At the PBEsol level, a 6-atom Sb cluster on Al(111) (lowest form found, unreacted with the surface) (remark: the same calculation in r2SCAN+rVV10 missed its lab check) shows a −E_form per atom of the adsorbed cluster, relative to isolated adatoms (positive = stable) of -0.16 eV, a detachment energy of one atom to an isolated adatom of -0.18 eV, a binding energy per atom relative to free atoms (positive = bound) of 3.40 eV, a dissociation energy into adsorbed 4-atom and 2-atom clusters of -0.05 eV and a dissociation energy into adsorbed 3-atom and 3-atom clusters of -0.23 eV.
At the rev-vdW-DF2 level, a 5-atom Sn cluster on a single sheet of h-BN (lowest-energy structure found, unreacted with the surface) (remark: the same calculation in r2SCAN+rVV10 missed its lab check) shows a −E_form per atom of the adsorbed cluster, relative to isolated adatoms (positive = stable) of 2.06 eV, a detachment energy of one atom to an isolated adatom of 2.50 eV and a dissociation energy into adsorbed 3-atom and 2-atom clusters of 3.78 eV.